{"formula": "InGaZnO4 (amorphous, low density, 5.53 g/cm³)", "case": "In atom (neighbours O at 2.15, 2.20, 2.23, 2.24 and 2.27 Å; H at 1.93 Å; nearest metal In at 3.15 Å; 1.93 Å from the defect) at interstitial H (charge -1; as H on metal; nearest metals In at 1.9 Å, In at 2.0 Å, In at 3.6 Å, In at 3.7 Å and In at 3.7 Å)", "xc": "r²SCAN ΔSCF", "remark": "not checked against measurements; a learned potential made the glass; usually not the lowest form at this charge; without the cell's charged background, about 0.2 eV higher per unit of positive charge", "core-level In 3d binding-energy shift (relative to its element's mean in the defect-free film) [eV]": -0.19}
{"formula": "amorphous oxide with a metal composition of In:Ga:Zn = 1:1:2", "case": "In atom (neighbours O at 2.10, 2.13, 2.14, 2.20 and 2.31 Å; nearest metal Ga at 3.01 Å; 2.21 Å from the defect) at an O vacancy (charge +2; the missing O was bonded to 1 In and 2 Ga; nearest metals In at 2.2 Å, Ga at 3.0 Å, Ga at 3.0 Å, Zn at 3.1 Å and Ga at 3.4 Å)", "xc": "HSE06 ΔSCF on r²SCAN geometries", "remark": "not checked against measurements; a learned potential made the glass; without the cell's charged background, about 0.2 eV higher per unit of positive charge", "core-level In 3d binding-energy shift (relative to its element's mean in the defect-free film) [eV]": 0.47}
{"formula": "amorphous In-Ga-Zn oxide (In:Ga:Zn = 1:3:2)", "case": "In atom (with a share of the trapped electrons; neighbours O at 2.08, 2.16, 2.24 and 2.35 Å; nearest metal Ga at 2.70 Å; 2.13 Å from the defect) at an O vacancy holding one H (charge -1; as H on metal; the missing O was bonded to 3 Ga; nearest metals Ga at 1.4 Å, In at 2.1 Å, Zn at 2.4 Å, Ga at 3.3 Å and Ga at 3.4 Å)", "xc": "r²SCAN ΔSCF", "remark": "not checked against measurements; a learned potential made the glass; metals trap two of the electrons, and in HSE06 such forms are almost never as stable as charge +1; without the cell's charged background, about 0.2 eV higher per unit of positive charge", "core-level In 3d binding-energy shift (relative to its element's mean in the defect-free film) [eV]": -0.23}
{"formula": "amorphous In-Ga-Zn oxide (In:Ga:Zn = 2:1:2)", "case": "In atom (with a share of the trapped electrons; neighbours O at 2.15, 2.18, 2.19, 2.24 and 2.41 Å; nearest metal Ga at 2.73 Å; 1.94 Å from the defect) at an O vacancy (charge 0; the missing O was bonded to 1 In and 2 Ga; nearest metals Ga at 1.2 Å, In at 1.9 Å, Ga at 2.1 Å, Ga at 3.3 Å and Zn at 3.4 Å)", "xc": "r²SCAN ΔSCF", "remark": "not checked against measurements; a learned potential made the glass; it may ionize in a larger cell", "core-level In 3d binding-energy shift (relative to its element's mean in the defect-free film) [eV]": -0.57}
{"formula": "amorphous SiO2 on amorphous InGaZnO4 (model 2)", "case": "In atom (bonded to 4 O at 2.12 to 2.36 Å and 1 Si at 2.65 Å; 1.9 Å from the defect's centre; 1.1 Å into the amorphous InGaZnO4 from the interface) at an O vacancy (charge 0; 0.4 Å into the amorphous SiO2 from the interface) in a stack", "xc": "r²SCAN ΔSCF on HSE06 geometries", "remark": "atoms' shifts narrowly missed their lab check; one small model of the interface; includes a wider rearrangement of the stack", "core-level In 3d binding-energy shift (relative to the same atom without the defect) [eV]": -0.21}
{"formula": "amorphous oxide with a metal composition of In:Ga:Zn = 3:1:2", "case": "In atom (neighbours O at 2.05, 2.06, 2.19, 2.30 and 2.32 Å; nearest metal Zn at 2.94 Å), no defects, quench #1", "xc": "r²SCAN ΔSCF", "remark": "not checked against measurements; a learned potential made the glass", "core-level In 3d binding-energy shift (relative to its element's mean in the defect-free film) [eV]": 0.29}
{"formula": "amorphous In-Ga oxide (In:Ga = 1:2)", "case": "In atom (neighbours O at 2.11, 2.13, 2.15 and 2.19 Å; H at 1.83 Å; nearest metal Ga at 3.09 Å; 1.83 Å from the defect) at an O vacancy holding one H (charge +1; as H on metal; the missing O was bonded to 1 In and 3 Ga; nearest metals Ga at 2.1 Å, Ga at 2.1 Å, In at 2.2 Å, Ga at 2.4 Å and Ga at 3.2 Å)", "xc": "r²SCAN ΔSCF", "remark": "not checked against measurements; a learned potential made the glass; without the cell's charged background, about 0.2 eV higher per unit of positive charge", "core-level In 3d binding-energy shift (relative to its element's mean in the defect-free film) [eV]": 0.27}
{"formula": "amorphous oxide with a metal composition of In:Ga:Zn = 4:2:3", "case": "In atom (neighbours O at 2.03, 2.16, 2.28, 2.34 and 2.38 Å; H at 1.87 Å; nearest metal In at 3.17 Å; 1.87 Å from the defect) at interstitial H (charge -1; as H on metal; nearest metals In at 1.9 Å, In at 1.9 Å, Ga at 2.8 Å, Ga at 2.9 Å and In at 3.2 Å)", "xc": "r²SCAN ΔSCF", "remark": "not checked against measurements; a learned potential made the glass; usually not the lowest form at this charge; without the cell's charged background, about 0.2 eV higher per unit of positive charge", "core-level In 3d binding-energy shift (relative to its element's mean in the defect-free film) [eV]": 0.06}
{"formula": "amorphous oxide with a metal composition of In:Ga:Zn = 2:1:1", "case": "In atom (with a share of the trapped electrons; neighbours O at 2.11, 2.20, 2.28 and 2.28 Å; nearest metal In at 2.91 Å; 2.24 Å from the defect) at an O vacancy (charge 0; the missing O was bonded to 4 In; nearest metals In at 1.9 Å, In at 2.2 Å, In at 2.6 Å, In at 2.7 Å and Zn at 3.2 Å)", "xc": "HSE06 ΔSCF on r²SCAN geometries", "remark": "not checked against measurements; a learned potential made the glass", "core-level In 3d binding-energy shift (relative to its element's mean in the defect-free film) [eV]": -0.68}
{"formula": "amorphous ternary oxide containing indium and zinc in a mole ratio of 2 to 1", "case": "In atom (neighbours O at 2.15, 2.15, 2.22, 2.33 and 2.44 Å; H at 1.91 Å; nearest metal Zn at 3.16 Å; 1.91 Å from the defect) at interstitial H (charge -1; as H on metal; nearest metals In at 1.9 Å, In at 2.1 Å, In at 3.6 Å, In at 3.7 Å and In at 3.8 Å)", "xc": "HSE06 ΔSCF on r²SCAN geometries", "remark": "not checked against measurements; a learned potential made the glass; usually not the lowest form at this charge; without the cell's charged background, about 0.2 eV higher per unit of positive charge", "core-level In 3d binding-energy shift (relative to its element's mean in the defect-free film) [eV]": 0.03}
{"formula": "amorphous oxide with a metal composition of In:Ga:Zn = 4:1:1", "case": "In atom (neighbours O at 2.13, 2.17, 2.21, 2.22, 2.23 and 2.25 Å; nearest metal Zn at 3.07 Å; 2.38 Å from the defect) at interstitial H (charge +1; as a hydroxyl; nearest metals In at 2.4 Å, In at 2.6 Å, In at 2.7 Å, Zn at 2.7 Å and In at 3.1 Å)", "xc": "HSE06 ΔSCF on r²SCAN geometries", "remark": "not checked against measurements; a learned potential made the glass; without the cell's charged background, about 0.2 eV higher per unit of positive charge", "core-level In 3d binding-energy shift (relative to its element's mean in the defect-free film) [eV]": 0.32}
{"formula": "amorphous oxide with a metal composition of In:Ga:Zn = 5:1:3", "case": "In atom (with a share of the trapped electrons; neighbours O at 2.09, 2.12 and 2.24 Å; nearest metal In at 2.98 Å; 1.62 Å from the defect) at an O vacancy (charge 0; the missing O was bonded to 2 In, 1 Ga and 1 Zn; nearest metals In at 1.6 Å, In at 2.0 Å, Zn at 2.5 Å, Ga at 2.8 Å and Zn at 3.6 Å)", "xc": "LAK ΔSCF on r²SCAN geometries", "remark": "not checked against measurements; a learned potential made the glass", "core-level In 3d binding-energy shift (relative to its element's mean in the defect-free film) [eV]": -0.61}